Calculated properties

* NaPaO₃ in #129: r2SCAN+rVV10 formation energy -3.3 eV/atom
* SrNi₂Ge₂ in #139, (105) slab, no spin: PBEsol work function 3.4 eV
* Cu₂Sc₂O₅ in #33, (010) slab: r2SCAN surface energy 1.2 J/m2
* InSnS₂Cl in #62: r2SCAN+rVV10 density 4.57 g/cm³, cohesive energy 3.55 eV/atom
* LiWSbO₆ in #113: r2SCAN density 6.78 g/cm³, energy above competing phases 11 meV/atom, cohesive energy 5.29 eV/atom
* MnTcSi₁₄N₃₂ in #2: r2SCAN density 4.56 g/cm³, energy above competing phases 415 meV/atom, cohesive energy 5.24 eV/atom
* Ca₇Ga₁₆TeSe₁₆S₁₆ in #3: r2SCANh volume 24 Å³/atom
* Ca₂AsI in #166: r2SCAN bulk modulus 34 GPa